beta′-Mg9Si5, Ir incorporated on the Si sublattice (IrSi) (site 1 of 3), 1/10 substitution by PBEsol+SOC => average DOS within approximately ±0.4 eV of the Fermi level 0.296 states/eV per atom
ordered Zr2Ga0.5Al0.5 (No. 124), Zn incorporated on the Ga sublattice (ZnGa), 1/4 substitution by PBEsol => average DOS within approximately ±0.4 eV of the Fermi level 1.170 states/eV per atom
AuSn5Sb4 (No. 139), neutral Sb vacancy defect (VSb) (site 1 of 2), 30 atoms/cell by PBEsol => average DOS within approximately ±0.4 eV of the Fermi level 0.502 states/eV per atom
Mg5Rh4In (No. 123), neutral Mg vacancy defect (VMg) (site 1 of 3), 40 atoms/cell by BEEF-vdW => average DOS within approximately ±0.4 eV of the Fermi level 0.652 states/eV per atom
NaCd4As3 (R-3m), Al substituting for Cd (3-fold site), 1 in 16 by r2SCAN+SOC => average DOS within approximately ±0.4 eV of the Fermi level 0.135 states/eV per atom
Hf3Ti2Se9Te (No. 156), neutral Ti vacancy defect (VTi) (next to 6 Se), 45 atoms/cell by SG4 => average DOS within approximately ±0.4 eV of the Fermi level 0.249 states/eV per atom
Sc8Se5S (Immm) by PBEsol => average DOS within approximately ±0.4 eV of the Fermi level 0.578 states/eV per atom, ΔH_mix relative to Sc4S3 (Cmmm) and Sc4Se3 (Cmmm) 5.996 meV per atom
WMoCu2Al8 (No. 149), neutral interstitial B atom (B_i), 36 atoms/cell by HSE06 => average DOS within approximately ±0.4 eV of the Fermi level 0.369 states/eV per atom
Ba2Rh (No. 136), neutral interstitial Ba (Ba_i), 24 atoms/cell by r2SCAN => average DOS within approximately ±0.4 eV of the Fermi level 0.714 states/eV per atom
B2 ruthenium aluminide (No. 221), Mo incorporated on the Al sublattice (MoAl), 1/16 substitution by LDA => average DOS within approximately ±0.4 eV of the Fermi level 0.712 states/eV per atom
ZrTi2In5 (I4/mmm), neutral Zr-on-In antisite (next to 6 In, 4 Ti and 2 Zr), 32-atom cell by HSE06 => average DOS within approximately ±0.4 eV of the Fermi level 0.455 states/eV per atom
Sc6IrAg5 (No. 12), neutral Ir-on-Ag antisite (IrAg) (site 2 of 3), 36 atoms/cell by r2SCAN+rVV10 => average DOS within approximately ±0.4 eV of the Fermi level 0.698 states/eV per atom
ScFe4Ga4Al4 (I4/mmm), neutral Fe-on-Al antisite, 26-atom cell by PBEsol => average DOS within approximately ±0.4 eV of the Fermi level 0.606 states/eV per atom, degree of spin polarisation around E_F -21.06 %, total magnetic moment per cell 13.27 μB, max. atomic spin moment m_s 2.179 μB
Ti5Se8 (No. 12) by r2SCAN+SOC => average DOS within approximately ±0.4 eV of the Fermi level 0.656 states/eV per atom
Cr3Si-type V3Pt, Nb incorporated on the vanadium sublattice (Nb_V), 1/24 substitution by HSE06 => average DOS within approximately ±0.4 eV of the Fermi level 0.786 states/eV per atom
La2Au6Al (No. 164) by rMS-RPBEl => average DOS within approximately ±0.4 eV of the Fermi level 0.445 states/eV per atom
Nb3CN2 (P-6m2), neutral Nb vacancy (site 3 of 3), 48-atom cell by HISS => average DOS within approximately ±0.4 eV of the Fermi level 0.254 states/eV per atom
Pt13Ni3 (No. 38) by LDA => average DOS within approximately ±0.4 eV of the Fermi level 1.533 states/eV per atom, degree of spin polarisation around E_F -20.23 %, max. atomic spin moment m_s 0.782 μB
AgTeCl2F4 (No. 139) by PBEsol+D3(BJ) => average DOS within approximately ±0.4 eV of the Fermi level 0.156 states/eV per atom
D019 Fe3Ge (P63/mmc), Pd substituting for Ge, 1 in 6 by LAK => average DOS within approximately ±0.4 eV of the Fermi level 0.616 states/eV per atom, degree of spin polarisation around E_F -48.26 %, total magnetic moment per cell 48.92 μB, max. atomic spin moment m_s 2.856 μB
CaMgLaAg (No. 99), In incorporated on the Mg sublattice (InMg), 1/8 substitution by HSE06 => average DOS within approximately ±0.4 eV of the Fermi level 0.688 states/eV per atom
NbCr7 (No. 12) by HSE06 => average DOS within approximately ±0.4 eV of the Fermi level 0.416 states/eV per atom
Ru3Rh (No. 194) by HSE06 => average DOS within approximately ±0.4 eV of the Fermi level 0.692 states/eV per atom
purple plague (AuAl2), Pt incorporated on the Al sublattice (PtAl), 1/16 substitution by MS-B86bl => average DOS within approximately ±0.4 eV of the Fermi level 0.340 states/eV per atom